Ag5Hf [P4/mmm], +2% biaxial strain in the (001) plane by PBEsol (remark: doubtful) => ΔE vs. the undeformed cell 3.477 meV per atom
MoHfSi2C4 [P3m1], -1% biaxial strain in the (0001) plane by r2SCAN => ΔE vs. the undeformed cell 3.233 meV per atom, average in-plane stress (σxx + σyy)/2 (tensile > 0) -4.217 GPa
PbCs2Cl2At2 [I4/mmm], -2% uniaxial strain along [110] by BEEF-vdW => ΔE vs. the undeformed cell 1.430 meV per atom, uniaxial stress (tension positive) -0.447 GPa
zincblende boron phosphide [F-43m], -1.6% uniaxial strain along [001] by GFN1-xTB (tight binding) => ΔE vs. the undeformed cell 2.493 meV per atom, uniaxial stress (tension positive) -4.166 GPa
Pb4Se2STe [Cm], +1% uniaxial strain along [001] by PBEsol => ΔE vs. the undeformed cell 0.460 meV per atom, uniaxial stress (tension positive) 0.518 GPa
beryllium peroxide (BeO2) [Pa-3], -1% biaxial strain in the (001) plane by PBEsol => ΔE vs. the undeformed cell 1.649 meV per atom, average in-plane stress (σxx + σyy)/2 (tensile > 0) -4.169 GPa
zincblende beryllium sulphide [F-43m], -1.5% biaxial strain in the (110) plane by SevenNet-0+D3(BJ) (machine-learned potential) => ΔE vs. the undeformed cell 3.847 meV per atom, average in-plane stress (σxx + σyy)/2 (tensile > 0) -2.948 GPa
lithia (Li2O) [P4_2/mnm], -2.4% biaxial strain in the (110) plane by r²SCAN+D3(BJ)-ATM => ΔE vs. the undeformed cell 7.643 meV per atom, average in-plane stress (σxx + σyy)/2 (tensile > 0) -5.857 GPa
InNaRb2I4 [P2/m], +1.5% biaxial strain in the (100) plane, other dimensions held by PET-OMAD-S+D3(BJ) (machine-learned potential) => ΔE vs. the undeformed cell 2.078 meV per atom, average in-plane stress (σxx + σyy)/2 (tensile > 0) 0.533 GPa
orthorhombic cadmium orthostannate, -2.4% biaxial strain in the (100) plane by PBEsol => ΔE vs. the undeformed cell 10.84 meV per atom, average in-plane stress (σxx + σyy)/2 (tensile > 0) -5.860 GPa
ZrP2O6F2 [P-3m1], +2% biaxial strain in the (0001) plane by SevenNet-0+D3(BJ) (machine-learned potential) => ΔE vs. the undeformed cell 6.011 meV per atom, average in-plane stress (σxx + σyy)/2 (tensile > 0) 3.614 GPa
AlCo2Si [Fm-3m], +1.6% biaxial strain in the (110) plane by MACE-MPA-0 (machine-learned potential) => ΔE vs. the undeformed cell 6.653 meV per atom, average in-plane stress (σxx + σyy)/2 (tensile > 0) 5.827 GPa
ZnCdSeTe [P3m1], -4.5% biaxial strain in the (0001) plane by r²SCAN+D3(BJ)+SOC => ΔE vs. the undeformed cell 34.55 meV per atom, average in-plane stress (σxx + σyy)/2 (tensile > 0) -4.608 GPa
wurtzite CdTe [P63mc], +4.5% shear strain between [11-20] and [1-100] by LDA => ΔE vs. the undeformed cell 2.675 meV per atom, shear stress τ 0.574 GPa
CrVO4-type indium vanadate, +0.8% uniaxial strain along [100] by r2SCAN => ΔE vs. the undeformed cell 0.409 meV per atom, uniaxial stress (tension positive) 1.212 GPa
Al2CS [P-4m2], +6.75% shear strain between [001] and [110] by LDA => ΔE vs. the undeformed cell 18.07 meV per atom, shear stress τ 5.724 GPa